Q: What does PBEsol give for orthorhombic Pt₂MnLu₂ in #71?
A: The net magnetic moment μ is 0.00 μB per atom.

Q: What does r2SCAN+rVV10 give for monoclinic Ga₂BaGe₂O₈ in #14?
A: The net magnetic moment μ is 0.00 μB per atom.

Q: What does r2SCAN+rVV10 give for KNaB2S4 in C2?
A: The net magnetic moment μ is 0.00 μB per atom.

Q: What does r²SCAN give for rhombohedral YAgNa₂Cl₆ in #148?
A: The calculated density is 2.91 g/cm³, the energy relative to the most stable decomposition products is 9 meV per atom and the E_coh per atom is 3.71 eV/atom.